Calculated properties

| formula | space group | case | measured | theory | result |
|---|---|---|---|---|---|
| PtNiCu2 | C2/m | (010) surface, 3.9 Å film | - | optB88-vdW | electronic density of states near the Fermi level (within about 0.2 eV) 0.916 states/eV per atom; spin polarisation of the electronic states near the Fermi level -47.66 %; largest atomic spin magnetic moment 0.700 Bohr magnetons |
| magnesium iodide (MgI$_2$) | - | isolated sheet | - | DFT-PBE | cell parameter a 4.201 Å; thickness excluding van der Waals radii 3.346 Å |
| omega-zirconium(0001) surface | P6/mmm | 11.5 Å film | bulk Zr (ω, P6/mmm): band gap = 0 eV (a metal, no gap) | DFT (r2SCAN) | theoretical band-gap energy 0.0 eV |
| AlInO$_3$ | P6$_3$/mmc | V$_{O}^{0}$ (4-fold site), 30-atom cell, from the pure elements | - | DFT-PBE | defect formation energy 4.5 eV |